First-principles data

Co(0001) surface with an adatom, reaction Co(CO)2* → Co(CO)2(g) at the added Co atom (originally bonded to 3 Co), simulation cell with a 1.31 nm² cross-section parallel to the surface by r²SCAN+rVV10 (remark: not checked against measurements) → energy cost of releasing the etch product from the surface into the gas phase 4.24 eV
bare NiO(100), reaction Ni(acnac)2* + 2 H* (on O) → Ni vacancy holding 2 H + Ni(acnac)2(g) (acnac = 4-iminopent-2-en-2-olate) at a top Ni atom (originally bonded to 5 O), 1.38 nm² cell by rev-vdW-DF2//r²SCAN+rVV10 (remark: not checked against measurements; its electronic state is in doubt) → energy cost of releasing the etch product from the surface into the gas phase 1.54 eV
bare (10-10) face of hexagonal wurtzite ZnO, reaction ZnCl2(THF)* + 2 H* (on O) → Zn vacancy holding 2 H + ZnCl2(THF)(g) at a top Zn atom (originally bonded to 3 O), simulation cell with a 1.34 nm² cross-section parallel to the surface by ωB97M-V//r²SCAN+rVV10 (remark: not checked against measurements; a state may be metastable) → energy cost of releasing the etch product from the surface into the gas phase 3.27 eV
a-Al2O3 with 7.2 F/nm², reaction Al(py)* + 3 F* → Al vacancy + AlF3(py)(g) (py = pyridine) at a top Al atom (originally bonded to 2 O and 2 F), simulation cell with a 1.11 nm² cross-section parallel to the surface by RPBE//r²SCAN+rVV10 (remark: not checked against measurements; one patch of a glass that a learned potential made; the surface is metastable, as it has a lower form) → energy cost of releasing the etch product from the surface into the gas phase 1.18 eV
F-covered monoclinic HfO2(-111), 18.3 F atoms/nm², reaction Hf(OCH3)4* → Hf vacancy + Hf(OCH3)4(g) at a top Hf atom (originally bonded to already come out onto the surface, 6.3 Å from its site, and has 6 F), rebuilt surface structure, A_cell = 1.31 nm² by RPBE//r²SCAN+rVV10 (remark: not checked against measurements; includes a rearrangement of the surface; the surface has many rebuilt forms, and lower ones may exist; the surface is metastable, as it has a lower form) → energy cost of releasing the etch product from the surface into the gas phase -0.19 eV
glassy HfF4, reaction Hf(py)* + 4 F* → Hf vacancy + HfF4(py)(g) (py = pyridine) at a top Hf atom (originally bonded to 6 F), simulation cell with a 1.39 nm² cross-section parallel to the surface by rev-vdW-DF2//r²SCAN+rVV10 (remark: not checked against measurements; one site of one small amorphous model) → energy cost of releasing the etch product from the surface into the gas phase 2.78 eV
F-covered monoclinic HfO2(-111), 18.3 F atoms/nm², reaction Hf(NH3)* + 4 F* → Hf vacancy + HfF4(NH3)(g) at a top Hf atom (originally bonded to already come out onto the surface, 6.3 Å from its site, and has 6 F), rebuilt surface structure, A_cell = 1.31 nm² by HSE06-D3(BJ)//r²SCAN+rVV10 (remark: not checked against measurements; the surface has many rebuilt forms, and lower ones may exist; the surface is metastable, as it has a lower form) → energy cost of releasing the etch product from the surface into the gas phase 3.00 eV
SnF4(001), reaction Sn(hfac)* + 3 F* → Sn vacancy + SnF3(hfac)(g) at a top Sn atom (originally bonded to 6 F), 1.65 nm² cell by rev-vdW-DF2//r²SCAN+rVV10 (remark: not checked against measurements) → energy cost of releasing the etch product from the surface into the gas phase 3.05 eV
bare β-Ga2O3(010), reaction GaCl3(CO)2* + 3 H* (on O) → Ga vacancy holding 3 H + GaCl3(CO)2(g) at a top Ga atom (originally bonded to 3 O), 1.37 nm² cell by ωB97M-V//r²SCAN+rVV10 (remark: not checked against measurements; a state may be metastable; the surface is metastable, as it has a lower form) → energy cost of releasing the etch product from the surface into the gas phase 2.75 eV
(10-14) surface of MgCl2, reaction Mg(C2H5)* + Cl* → Mg vacancy + MgCl(C2H5)(g) at a top Mg atom (originally bonded to 5 Cl), simulation cell with a 1.56 nm² cross-section parallel to the surface by ωB97M-V//r²SCAN+rVV10 (remark: not checked against measurements) → energy cost of releasing the etch product from the surface into the gas phase 2.86 eV
(10-14) surface of NiCl2, reaction Ni(HCOO)2* → Ni vacancy + Ni(HCOO)2(g) at a top Ni atom (originally bonded to 5 Cl), simulation cell with a 1.44 nm² cross-section parallel to the surface by rev-vdW-DF2//r²SCAN+rVV10 (remark: not checked against measurements; another spin state is close in energy) → energy cost of releasing the etch product from the surface into the gas phase 2.45 eV
(100) surface of HfF4, reaction Hf(NMe2)2* + 2 F* → Hf vacancy + HfF2(NMe2)2(g) at a top Hf atom (originally bonded to 6 F), simulation cell with a 1.52 nm² cross-section parallel to the surface by r²SCAN+rVV10 (remark: not checked against measurements; a state may be metastable) → energy cost of releasing the etch product from the surface into the gas phase 4.23 eV
fivefold-coordinated site on the α-AlF3 (01-12) surface, reaction AlH3* → Al vacancy + AlH3(g) at a top Al atom (originally bonded to 5 F), simulation cell with a 1.92 nm² cross-section parallel to the surface by rev-vdW-DF2//r²SCAN+rVV10 (remark: not checked against measurements) → energy cost of releasing the etch product from the surface into the gas phase 3.41 eV
(110) surface of CuCl, reaction Cu* + Cl* → Cu vacancy + CuCl(g) at a top Cu atom (originally bonded to 3 Cl), simulation cell with a 1.60 nm² cross-section parallel to the surface by ωB97M-V//r²SCAN+rVV10 (remark: not checked against measurements; the whole slab distorted, so it may not be the real surface) → energy cost of releasing the etch product from the surface into the gas phase 3.07 eV
fivefold site on the (01-12) surface of GaF3, reaction GaI2* + F* → Ga vacancy + GaFI2(g) at a top Ga atom (originally bonded to 5 F), simulation cell with a 2.01 nm² cross-section parallel to the surface by RPBE//r²SCAN+rVV10 (remark: not checked against measurements; a state may be metastable) → energy cost of releasing the etch product from the surface into the gas phase 0.59 eV
fivefold site on the (100) surface of ScF3, reaction Sc(Me2amd)2* + F* → Sc vacancy + ScF(Me2amd)2(g) (Me2amd = N,N'-dimethylacetamidinate) at a top Sc atom (originally bonded to 5 F), simulation cell with a 1.62 nm² cross-section parallel to the surface by ωB97M-V//r²SCAN+rVV10 (remark: not checked against measurements; a state may be metastable; crowded by its periodic images; the vacancy's form may be peculiar to r2SCAN+rVV10) → energy cost of releasing the etch product from the surface into the gas phase 4.72 eV
(110) surface of ZnF2, reaction Zn(PMe3)* + 2 F* → Zn vacancy + ZnF2(PMe3)(g) at a top Zn atom (originally bonded to 5 F), simulation cell with a 1.65 nm² cross-section parallel to the surface by rev-vdW-DF2//r²SCAN+rVV10 (remark: not checked against measurements) → energy cost of releasing the etch product from the surface into the gas phase 3.93 eV
(110) surface of MgF2, reaction Mg(NMe2)2* → Mg vacancy + Mg(NMe2)2(g) at a top Mg atom (originally bonded to 5 F), simulation cell with a 1.58 nm² cross-section parallel to the surface by HSE06-D3(BJ)//r²SCAN+rVV10 (remark: not checked against measurements; a state may be metastable) → energy cost of releasing the etch product from the surface into the gas phase 3.67 eV
anatase TiO2(101) after fluorination to 10.3 F nm⁻², reaction Ti(acac)4* → Ti vacancy + Ti(acac)4(g) at a top Ti atom (originally bonded to 4 O and 2 F), simulation cell with a 1.16 nm² cross-section parallel to the surface by ωB97M-V//r²SCAN+rVV10 (remark: not checked against measurements; crowded by its periodic images) → energy cost of releasing the etch product from the surface into the gas phase 3.65 eV
(01-12) surface of InF3, reaction In(Me2amd)3* → In vacancy + In(Me2amd)3(g) (Me2amd = N,N'-dimethylacetamidinate) at a top In atom (originally bonded to 6 F), simulation cell with a 1.17 nm² cross-section parallel to the surface by RPBE//r²SCAN+rVV10 (remark: not checked against measurements; a state may be metastable; crowded by its periodic images) → energy cost of releasing the etch product from the surface into the gas phase 0.42 eV
amorphous AlOF, reaction Al(HCOO)* + 2 F* → Al vacancy + AlF2(HCOO)(g) at a top Al atom (originally bonded to 4 F and 2 O), in a rebuilt form of the surface, 1.39 nm² cell by HSE06-D3(BJ)//r²SCAN+rVV10 (remark: not checked against measurements; one site of one small amorphous model) → energy cost of releasing the etch product from the surface into the gas phase 5.69 eV
(111) surface of CaF2, reaction Ca(CH3)2* → Ca vacancy + Ca(CH3)2(g) at a top Ca atom (originally bonded to 7 F), simulation cell with a 1.52 nm² cross-section parallel to the surface by RPBE//r²SCAN+rVV10 (remark: not checked against measurements) → energy cost of releasing the etch product from the surface into the gas phase 3.67 eV
(0001) surface of LaF3, reaction LaH2* + F* → La vacancy + LaH2F(g) at a top La atom (originally bonded to 9 F), simulation cell with a 1.33 nm² cross-section parallel to the surface by r²SCAN+rVV10 (remark: not checked against measurements) → energy cost of releasing the etch product from the surface into the gas phase 6.59 eV
(010) surface of YF3, reaction YCl* + 2 F* → Y vacancy + YF2Cl(g) at a top Y atom (originally bonded to 8 F), simulation cell with a 1.66 nm² cross-section parallel to the surface by ωB97M-V//r²SCAN+rVV10 (remark: not checked against measurements) → energy cost of releasing the etch product from the surface into the gas phase 6.57 eV